Computed values

AlGa2In2Sb5 (space group R3m) / DFT-PBE / C44 21.15 GPa / Poisson's ratio νH in the Hill approximation 0.264 / Vickers hardness (empirical model) 3.501 GPa / polycrystalline longitudinal sound velocity 3.761 km/s / speed of sound (shear waves, polycrystal) 2.129 km/s / elastic-constant Debye temperature TD 220.6 K
AlIn2P2As (space group P3m1), at p = 1.5 GPa / DFT-PBEsol / average volume per atom 24.0 Å³/atom
yttrium orthoaluminate (YAlO3) (space group R-3c) / DFT-r2SCAN (remark: doubtful: it includes the strain energy of another functional's geometry) / formation energy -3.68 eV atom⁻¹; vs observed: YAlO3 (perovskite, Pnma): formation enthalpy -1813.4 kJ/mol (298 K)
germanium(II) oxide (GeO), sheet / DFT-PBE / ionization energy 5.38 eV
alpha-strontium disilicide, (111)-plane biaxial strain: -3% / DFT-PBEsol / strain energy 20.03 meV atom⁻¹ / mean in-plane stress (negative in compression) -4.758 GPa
ordered Si0.5Ge2.5N4 (space group Pm), uniaxial [001] strain of +1.5% / HSE06@PBE / theoretical Eg^dir 3.918 eV
Ga2PAs (space group P-4m2), on the lattice of In2PAs / DFT-PBE (remark: doubtful: the k-mesh, or the interpolation on it, may be too coarse) / C44 30.54 GPa / Poisson's ratio νH in the Hill approximation -0.021 / polycrystalline longitudinal sound velocity 3.897 km/s / speed of sound (shear waves, polycrystal) 2.784 km/s / elastic-constant Debye temperature TD 295.4 K
SnPtS3Se (space group P3m1), -1.6% biaxial strain in the (0001) plane / PBE+D3(BJ) / a 3.589 Å / unit cell dimension c 11.23 Å / density ρ 6.480 g cm⁻³ / average nearest-neighbor distance ⟨dNN⟩ 2.497 Å / minimum distance from S to its nearest neighbors 2.396 Å / longest S–neighbour distance in the first coordination sphere 2.567 Å